{"compound": "bare (010) surface of NiSi (space group Pnma, b < a and b < c)", "system": "surface Ni atom (bonded to 4 Si, and to S of the adsorbate; 0.1 Å above the adsorbate-free surface's top heavy atom) beside reacted SOCl2 (split into OS (on Ni and Si) and 2 × Cl (on Si)), coverage 0.89 per nm²", "method": "PBEsol ΔSCF on r2SCAN+rVV10 geometries", "remark": "its lab check passed, but had no case like this; the thin slab distorts; the surface is metastable, as it has a lower form; other products may be lower", "Ni 2p3/2 relative binding energy (substrate line set to zero) [eV]": -0.71}